First-principles data

RaSrMgP2 (space group Cmc21, orthorhombic) by r²SCAN+rVV10 => dNN(Mg–P) 2.61 Å, dNN(Sr–P) 2.99 Å, dNN(Ra–P) 3.26 Å